Within r²SCAN on r²SCAN+rVV10 geometries, a surface Zn atom (bonded to 3 O, and to N of the adsorbate; 1.0 Å below the adsorbate-free surface's top heavy atom) beside intact adsorbed (3-dimethylaminopropyl)dimethylindium on amorphous InGaZnO$_4$ with 6.9 OH groups/nm² (surface concentration Γ = 0.86 nm⁻²) (remark: one small patch, and a learned potential made the glass; the surface is metastable, as it has a lower form; partly dissociated, with a bond stretched by over 18%; a bond of the surface opens) is found to have a Bader atomic charge q(Zn) in the electronic ground state of 1.29 e and a Bader charge on Zn in the core-hole state, including the charge of the hole of 1.87 e.
The $\mathrm{V_{Se}}$–$\mathrm{V_{Se}}$ center in zinc selenide (ZnSe) (charge state +2) was studied in DFT-r2SCAN, where its net Bader charge of one zinc atom located 0.9 Å from the centre of the defect equals 0.32 e, its net Bader charge of one selenium atom located 2.7 Å from the centre of the defect equals -0.81 e, its net Bader charge of one zinc atom located 2.8 Å from the centre of the defect equals 0.58 e, its net Bader charge of one selenium atom located 2.8 Å from the centre of the defect equals -0.81 e, its net Bader charge of one zinc atom located 3.8 Å from the centre of the defect equals 0.77 e and its net Bader charge of one selenium atom located 3.8 Å from the centre of the defect equals -0.79 e.
Within DFT-r2SCAN, the $\mathrm{Zn_{Ga}}$–$\mathrm{B_{Ga}}$ center in gallium arsenide (GaAs) (charge -1, atom: Zn with 4 As at 2.44 to 2.47 Å, part of the defect) is found to have a ground-state q$_{Bader}$(Zn) of 0.55 e.
A surface Zn atom (bonded to 3 O, and to O of the adsorbate; level with the adsorbate-free surface's top heavy atom) beside the adsorbed product of the step AlMe2(OiPr) → AlMe(OiPr)* + Me* on bare w-ZnO(10-10) (surface concentration Γ = 0.75 nm⁻²) was studied in r²SCAN on r²SCAN+rVV10 geometries (remark: the product may have lower forms), where its Bader atomic charge q(Zn) in the electronic ground state equals 1.29 e and its Bader charge on Zn in the core-hole state, including the charge of the hole equals 1.87 e.
A Zn atom (bonded to 2 C, and to 2 Ni and Si of the surface) of intact adsorbed ZnEt2 on bare, unpassivated NiSi(010) (space group No. 62, Pnma setting, b shortest) (surface concentration Γ = 0.44 nm⁻²) was studied in r²SCAN on r²SCAN+rVV10 geometries (remark: the thin slab distorts; the surface is metastable, as it has a lower form; at best metastable, as a reacted form is lower), where its Bader atomic charge q(Zn) in the electronic ground state equals 0.63 e, its Bader charge on Zn in the core-hole state, including the charge of the hole equals 1.03 e and its number of electrons gained by the adsorbate on core-hole formation from Bader analysis, which overestimates the charge transfer equals 0.66.
Within DFT-r2SCAN, diffusion of interstitial zinc in hexagonal titanium silicon carbide (Ti$_3$SiC$_2$) [P6$_3$/mmc] is found to have a net Bader charge of the Zn atom in the transition state of -0.67 e, a Zn magnetic moment at the saddle point of 0 Bohr magnetons, a defect relaxation volume in the saddle-point configuration of 10.9 Å^3, a minimum Zn-Si distance at the transition state of 2.23 angstrom and a minimum Zn-Ti distance at the transition state of 2.49 angstrom.
Within DFT-r2SCAN, Zn substituting for Nb in amorphous NbN (site average) (remark: a learned potential made the glass) is found to have a Zn Bader charge of 0.71 e, a QTAIM atomic volume of Zn of 11.3 Å^3, a magnetic moment of Zn of 0 Bohr magnetons and a minimum interatomic distance to Zn of 2.10 angstrom.
Within DFT-r2SCAN, diffusion of interstitial zinc in hexagonal tantalum nitride (TaN) [P-6m2] is found to have a Bader charge of Zn in the lowest-energy configuration of 0.03 e, a magnetic moment of the zinc atom in the minimum-energy configuration of 0 Bohr magnetons, a relaxation volume in the lowest-energy state of 15.4 Å^3, a d$_{min}$(Zn-N) in the lowest-energy configuration of 1.87 angstrom and a d$_{min}$(Zn-Ta) in the lowest-energy configuration of 2.37 angstrom.